Computed values

| Compound | Symmetry | Case | Method | Remark | Result | experiment |
|---|---|---|---|---|---|---|
| tetragonal TiHfSe₄ | #119 | - | DFT-PBEsol | doubtful | DOS within ~0.2 eV of EF 0.176 states/eV per atom | - |
| cubic Ru₂NbTi | #225 | - | DFT-PBE | doubtful | DOS within ~0.2 eV of EF 0.897 states/eV per atom | - |
| LaBr₂ | - | nanosheet, +4% biaxial strain in its plane | DFT-PBEsol | - | DOS within ~0.2 eV of EF 1.580 states/eV per atom | - |
| tetragonal Ni₃Co₃Fe₂ | #115 | - | MS2 | - | DOS within ~0.2 eV of EF 0.505 states/eV per atom; spin polarization near EF -42.17 %; largest atomic spin magnetic moment 2.882 μB | - |
| MnCd | Pm-3m | - | DFT-PBE | not the ground state | DOS within ~0.2 eV of EF 0.886 states/eV per atom; mean Fermi speed 3.841 10⁵ m/s; spin polarization near EF -61.87 %; isotropic shear modulus μ (Hill approximation) 23.40 GPa; aggregate Young's modulus Y (VRH) 63.39 GPa; C11 75.64 GPa | - |
| L1₁-ordered CuPt | - | - | DFT (LDA) | - | DOS within ~0.2 eV of EF 0.418 states/eV per atom; mean Fermi speed 7.526 10⁵ m/s; Drude plasma energy ħω_p averaged over directions 7.101 eV; in-plane Drude plasma frequency 7.949 eV; bare c-axis plasma frequency ωp,c 4.989 eV; (ρλ)_avg over directions 7.982 10⁻¹⁶ Ω m² | - |
| fcc Lu | - | - | DFT (LDA) | - | DOS within ~0.2 eV of EF 1.344 states/eV per atom; mean Fermi speed 3.737 10⁵ m/s | - |
| α-Fe | - | - | DFT (LDA) | - | DOS within ~0.2 eV of EF 0.948 states/eV per atom; mean Fermi speed 4.292 10⁵ m/s; spin polarization near EF 39.54 %; isotropic shear modulus μ (Hill approximation) 116.5 GPa; aggregate Young's modulus Y (VRH) 303.8 GPa; C11 360.9 GPa | shear modulus 81.4 GPa (293 K), Young's modulus 210 GPa (99% Fe), C11 237 GPa (α, single crystal) |